NiCuSn4 (P4/mmm) by OFR2 => N(E) within ~0.4 eV of EF 0.413 states/eV per atom
Zr4RhGa (I422) by PET-OMat-S (machine-learned potential) => bulk modulus B 110 GPa
ordered W0.5Mo0.5Si (P-6m2) by PET-OMAD-S (machine-learned potential) => elastic stiffness c44 176.9 GPa, Poisson's ratio (Voigt–Reuss–Hill average) 0.350, longitudinal acoustic velocity (polycrystalline average) 5.596 km/s, polycrystalline transverse sound velocity 2.690 km/s, elastic Debye temperature θD 369.1 K
GaBNP (P3m1), -2.4% biaxial strain in the (0001) plane by PET-OMat-S (machine-learned potential) => strain-induced change in total energy 17.43 meV atom⁻¹, average in-plane stress (tensile positive) -10.07 GPa
KLi2P (R-3m) by GW (G₀W₀@HSE06) => calculated Eg (direct) 1.957 eV
YScZnAg (P4mm) by SCAN+rVV10 => N(E) within ~0.2 eV of EF 0.709 states/eV per atom, average vF 3.564 10⁵ m/s
TlPF6 (R-3) by r2SCAN+SOC => reciprocal of the direction-averaged inverse hole effective mass 2.869 mₑ
HfWTi2C4 (R3m), on the lattice of TaWTi2C4 by r²SCAN => lowest ω_opt(Γ) (< 0 if imaginary) 94.86 cm-1
GaAl2As3 (P3m1) by LDA => calculated bandgap 1.10 eV
Au2AgSb2Sn (P-4m2) by PBEsol => volume per atom 23.7 Å³/atom
MgZnCd2Te3Se (Cm) by PBEsol => volume per atom 30.6 Å³/atom
bismuth ferrite (Pm) by TM (remark: not the ground state) => magnetic moment 1.00 μ_B/atom [expt.: BiFeO3 (perovskite): saturation moment per atom 0.01 μB (in a saturating field, 5 K, weak ferromagnetism of canted antiferromagnet, epitaxial film, SQUID magnetometry)]
Sc6Sn2SiTe3 (C2/m), at 1.5 GPa by revTPSS => calculated bandgap 0.00 eV
Zr3C2 (C2/m) by r²SCAN => calculated bandgap 0.00 eV
ordered WS1.5Te0.5 (Pm) by HSE06+D3(BJ) (remark: without LO-TO splitting) => ω_max(Γ) 440 cm-1
HfCuSn (F-43m) by LDA => elastic stiffness c44 59.60 GPa, Poisson's ratio (Voigt–Reuss–Hill average) 0.298, longitudinal acoustic velocity (polycrystalline average) 4.556 km/s, polycrystalline transverse sound velocity 2.444 km/s, elastic Debye temperature θD 307.4 K